First-principles data

Compound	Symmetry	Functional	Result
orthorhombic K₈As₂Te	No. 71	r2SCAN+rVV10	principal component of the electric field gradient at the arsenic site -4.04 ×10²¹ V/m²; asymmetry parameter of the electric field gradient at As 0.17; As quadrupolar coupling magnitude 30.4 MHz; As NQR frequency ν_NQR (highest line) 15.2 MHz; principal component of the electric field gradient at the tellurium site 7.23 ×10²¹ V/m²; asymmetry parameter of the electric field gradient at Te 0.08
trigonal Au₃Bi₅Sb	No. 157	r2SCAN+rVV10	principal component of the electric field gradient at the antimony site 2.43 ×10²¹ V/m²; asymmetry parameter of the electric field gradient at Sb 0.00; Sb quadrupolar coupling magnitude 31.8 MHz; Sb NQR frequency ν_NQR (highest line) 9.55 MHz
orthorhombic VFe₅Pt₆	No. 65	r²SCAN	principal component of the electric field gradient at the vanadium site -1.09 ×10²¹ V/m²; asymmetry parameter of the electric field gradient at V 0.40; V quadrupolar coupling magnitude 1.37 MHz; V NQR frequency ν_NQR (highest line) 0.288 MHz
K2Li2TiS4	P42/mcm	r²SCAN	principal component of the electric field gradient at the potassium site 0.171 ×10²¹ V/m²; asymmetry parameter of the electric field gradient at K 0.31; K quadrupolar coupling magnitude 0.249 MHz; K NQR frequency ν_NQR (highest line) 0.127 MHz; principal component of the electric field gradient at the lithium site 0.051 ×10²¹ V/m²; asymmetry parameter of the electric field gradient at Li 0.51
monoclinic KHIF	No. 8	r2SCAN+rVV10	principal component of the electric field gradient at the fluorine site 21.4 ×10²¹ V/m²; asymmetry parameter of the electric field gradient at F 0.06
tetragonal Ca₂Au₄Zn₃Sn	No. 115	r²SCAN	principal component of the electric field gradient at the calcium site 1.15 ×10²¹ V/m²; asymmetry parameter of the electric field gradient at Ca 0.46; Ca quadrupolar coupling magnitude 1.13 MHz; Ca NQR frequency ν_NQR (highest line) 0.237 MHz; principal component of the electric field gradient at the tin site -7.14 ×10²¹ V/m²; asymmetry parameter of the electric field gradient at Sn 0.00
tetragonal La₃Se₂S	No. 139	r2SCAN+rVV10	principal component of the electric field gradient at the selenium site 0.98 ×10²¹ V/m²; asymmetry parameter of the electric field gradient at Se 0.00; principal component of the electric field gradient at the sulfur site -1.15 ×10²¹ V/m²; asymmetry parameter of the electric field gradient at S 0.00; S quadrupolar coupling magnitude 1.93 MHz; S NQR frequency ν_NQR (highest line) 0.965 MHz
monoclinic Ca₂Pt₂In₃Ga	No. 8	r²SCAN	principal component of the electric field gradient at the gallium site 6.54 ×10²¹ V/m²; asymmetry parameter of the electric field gradient at Ga 0.13; Ga quadrupolar coupling magnitude 27.0 MHz; Ga NQR frequency ν_NQR (highest line) 13.5 MHz
NaTl3Pu2Se6	C2/m	r2SCAN+rVV10	principal component of the electric field gradient at the sodium site 0.30 ×10²¹ V/m²; asymmetry parameter of the electric field gradient at Na 0.76; Na quadrupolar coupling magnitude 0.765 MHz; Na NQR frequency ν_NQR (highest line) 0.418 MHz
tetragonal NiRh₄CuAl₂	No. 123	r²SCAN	principal component of the electric field gradient at the nickel site 1.73 ×10²¹ V/m²; asymmetry parameter of the electric field gradient at Ni 0.00; Ni quadrupolar coupling magnitude 6.77 MHz; Ni NQR frequency ν_NQR (highest line) 3.38 MHz; principal component of the electric field gradient at the rhodium site 1.89 ×10²¹ V/m²; asymmetry parameter of the electric field gradient at Rh 0.62
Tl2Pb3ZrSe6	C2/m	r2SCAN+rVV10	principal component of the electric field gradient at the thallium site 3.53 ×10²¹ V/m²; asymmetry parameter of the electric field gradient at Tl 0.32; principal component of the electric field gradient at the zirconium site 3.72 ×10²¹ V/m²; asymmetry parameter of the electric field gradient at Zr 0.10; Zr quadrupolar coupling magnitude 15.8 MHz; Zr NQR frequency ν_NQR (highest line) 4.73 MHz
tetragonal VZn₃	No. 123	r²SCAN	principal component of the electric field gradient at the vanadium site -0.64 ×10²¹ V/m²; asymmetry parameter of the electric field gradient at V 0.00; V quadrupolar coupling magnitude 0.799 MHz; V NQR frequency ν_NQR (highest line) 0.171 MHz
CsNaSiF6	P312	r²SCAN	principal component of the electric field gradient at the cesium site -9.87 ×10²¹ V/m²; asymmetry parameter of the electric field gradient at Cs 0.00; Cs quadrupolar coupling magnitude 0.818 MHz; Cs NQR frequency ν_NQR (highest line) 0.175 MHz; principal component of the electric field gradient at the sodium site 1.18 ×10²¹ V/m²; asymmetry parameter of the electric field gradient at Na 0.00
monoclinic Ba₂SnOF₆	No. 9	r²SCAN	principal component of the electric field gradient at the tin site -21.1 ×10²¹ V/m²; asymmetry parameter of the electric field gradient at Sn 0.12; principal component of the electric field gradient at the oxygen site 10.0 ×10²¹ V/m²; asymmetry parameter of the electric field gradient at O 0.52; O quadrupolar coupling magnitude 6.21 MHz; O NQR frequency ν_NQR (highest line) 1.78 MHz
Cu2AuSi	Pmmm	r²SCAN	principal component of the electric field gradient at the copper site -2.79 ×10²¹ V/m²; asymmetry parameter of the electric field gradient at Cu 0.12; Cu quadrupolar coupling magnitude 14.8 MHz; Cu NQR frequency ν_NQR (highest line) 7.44 MHz; principal component of the electric field gradient at the silicon site 1.88 ×10²¹ V/m²; asymmetry parameter of the electric field gradient at Si 0.67
trigonal TlMgUBr₆	No. 163	r2SCAN+U	principal component of the electric field gradient at the bromine site -10.8 ×10²¹ V/m²; asymmetry parameter of the electric field gradient at Br 0.41; Br quadrupolar coupling magnitude 80.8 MHz; Br NQR frequency ν_NQR (highest line) 41.5 MHz
tetragonal Y₂NiN₂	No. 139	r²SCAN	principal component of the electric field gradient at the yttrium site 8.21 ×10²¹ V/m²; asymmetry parameter of the electric field gradient at Y 0.00; principal component of the electric field gradient at the nickel site -5.93 ×10²¹ V/m²; asymmetry parameter of the electric field gradient at Ni 0.00; Ni quadrupolar coupling magnitude 23.2 MHz; Ni NQR frequency ν_NQR (highest line) 11.6 MHz
C7H4Cl2O	P21/c	r2SCAN+rVV10	principal component of the electric field gradient at the oxygen site -18.5 ×10²¹ V/m²; asymmetry parameter of the electric field gradient at O 0.37; O quadrupolar coupling magnitude 11.4 MHz; O NQR frequency ν_NQR (highest line) 3.35 MHz
rhombohedral CsTmS₂	No. 166	r2SCAN+rVV10	principal component of the electric field gradient at the cesium site -19.2 ×10²¹ V/m²; asymmetry parameter of the electric field gradient at Cs 0.00; Cs quadrupolar coupling magnitude 1.59 MHz; Cs NQR frequency ν_NQR (highest line) 0.341 MHz; principal component of the electric field gradient at the sulfur site -0.37 ×10²¹ V/m²; asymmetry parameter of the electric field gradient at S 0.00
TbTi2Ga4	I4/mmm	r²SCAN	principal component of the electric field gradient at the titanium site -2.36 ×10²¹ V/m²; asymmetry parameter of the electric field gradient at Ti 0.00; Ti quadrupolar coupling magnitude 14.1 MHz; Ti NQR frequency ν_NQR (highest line) 3.03 MHz; principal component of the electric field gradient at the gallium site -6.36 ×10²¹ V/m²; asymmetry parameter of the electric field gradient at Ga 0.40
cubic Cs₂AgGaCl₆	No. 225	r2SCAN+rVV10	principal component of the electric field gradient at the cesium site 0.00 ×10²¹ V/m²; principal component of the electric field gradient at the silver site 0.00 ×10²¹ V/m²; principal component of the electric field gradient at the gallium site 0.00 ×10²¹ V/m²; principal component of the electric field gradient at the chlorine site 16.2 ×10²¹ V/m²; asymmetry parameter of the electric field gradient at Cl 0.00; Cl quadrupolar coupling magnitude 32.0 MHz
monoclinic Sr₃RhCu	No. 11	r²SCAN	principal component of the electric field gradient at the rhodium site 2.50 ×10²¹ V/m²; asymmetry parameter of the electric field gradient at Rh 0.78; principal component of the electric field gradient at the copper site -3.70 ×10²¹ V/m²; asymmetry parameter of the electric field gradient at Cu 0.48; Cu quadrupolar coupling magnitude 19.7 MHz; Cu NQR frequency ν_NQR (highest line) 10.2 MHz
rhombohedral TlCa₃I₈	No. 166	r2SCAN+rVV10	principal component of the electric field gradient at the thallium site 1.20 ×10²¹ V/m²; asymmetry parameter of the electric field gradient at Tl 0.10; principal component of the electric field gradient at the calcium site -0.20 ×10²¹ V/m²; asymmetry parameter of the electric field gradient at Ca 0.44; Ca quadrupolar coupling magnitude 0.196 MHz; Ca NQR frequency ν_NQR (highest line) 0.041 MHz
monoclinic ZrTeS₂	No. 11	r2SCAN+rVV10	principal component of the electric field gradient at the zirconium site 1.90 ×10²¹ V/m²; asymmetry parameter of the electric field gradient at Zr 0.36; Zr quadrupolar coupling magnitude 8.10 MHz; Zr NQR frequency ν_NQR (highest line) 2.37 MHz; principal component of the electric field gradient at the tellurium site 89.1 ×10²¹ V/m²; asymmetry parameter of the electric field gradient at Te 0.02
tetragonal TlBa₂Cr₂F₁₁	No. 139	r2SCAN+U	principal component of the electric field gradient at the chromium site 0.67 ×10²¹ V/m²; asymmetry parameter of the electric field gradient at Cr 0.00; Cr quadrupolar coupling magnitude 2.44 MHz; Cr NQR frequency ν_NQR (highest line) 1.22 MHz
Ni2S3	R-3c	r²SCAN	principal component of the electric field gradient at the nickel site -0.40 ×10²¹ V/m²; asymmetry parameter of the electric field gradient at Ni 0.00; Ni quadrupolar coupling magnitude 1.55 MHz; Ni NQR frequency ν_NQR (highest line) 0.776 MHz; principal component of the electric field gradient at the sulfur site -7.80 ×10²¹ V/m²; asymmetry parameter of the electric field gradient at S 0.04
Ba4Sb2O9	P63/mmc	r²SCAN	principal component of the electric field gradient at the antimony site 9.96 ×10²¹ V/m²; asymmetry parameter of the electric field gradient at Sb 0.00; Sb quadrupolar coupling magnitude 131 MHz; Sb NQR frequency ν_NQR (highest line) 39.2 MHz
monoclinic Bi₂Pd(SeO₃)₄	No. 14	r²SCAN	principal component of the electric field gradient at the bismuth site -15.4 ×10²¹ V/m²; asymmetry parameter of the electric field gradient at Bi 0.45; Bi quadrupolar coupling magnitude 158 MHz; Bi NQR frequency ν_NQR (highest line) 25.8 MHz
cubic MnZrF₆	No. 225	r2SCAN+U	principal component of the electric field gradient at the manganese site 0.00 ×10²¹ V/m²; principal component of the electric field gradient at the zirconium site -0.005 ×10²¹ V/m²; asymmetry parameter of the electric field gradient at Zr 0.00; Zr quadrupolar coupling magnitude 0.022 MHz; Zr NQR frequency ν_NQR (highest line) 0.007 MHz; principal component of the electric field gradient at the fluorine site 6.14 ×10²¹ V/m²
orthorhombic Ti₂AuGa	No. 65	r²SCAN	principal component of the electric field gradient at the titanium site 2.34 ×10²¹ V/m²; asymmetry parameter of the electric field gradient at Ti 0.08; Ti quadrupolar coupling magnitude 14.0 MHz; Ti NQR frequency ν_NQR (highest line) 3.00 MHz; principal component of the electric field gradient at the gallium site -8.51 ×10²¹ V/m²; asymmetry parameter of the electric field gradient at Ga 0.13
La2Ir4GaP3	P-4m2	r²SCAN	principal component of the electric field gradient at the lanthanum site -4.81 ×10²¹ V/m²; asymmetry parameter of the electric field gradient at La 0.84; La quadrupolar coupling magnitude 24.0 MHz; La NQR frequency ν_NQR (highest line) 4.75 MHz; principal component of the electric field gradient at the gallium site -6.23 ×10²¹ V/m²; asymmetry parameter of the electric field gradient at Ga 0.00
NaMgNiAtO6	P312	r2SCAN+U	principal component of the electric field gradient at the sodium site -0.079 ×10²¹ V/m²; asymmetry parameter of the electric field gradient at Na 0.01; Na quadrupolar coupling magnitude 0.200 MHz; Na NQR frequency ν_NQR (highest line) 0.100 MHz; principal component of the electric field gradient at the magnesium site 1.12 ×10²¹ V/m²; asymmetry parameter of the electric field gradient at Mg 0.00